DFT results

We ran DFT-r2SCAN on interstitial Pt in luzonite Ga3AlAs4 in P-43m (an ordered alloy) and found that its Bader charge of the Pt atom in charge state +1 is -0.81 e and its Bader charge of the Pt atom in charge state 0 is -0.84 e.

When Pt on Cd's site in Mg3CdTe4 in P-43m (an ordered alloy) is calculated with r2SCAN+rVV10, the Bader charge of the Pt atom in charge state -1 is -0.40 e and the Bader charge of the Pt atom in charge state -2 is -0.86 e.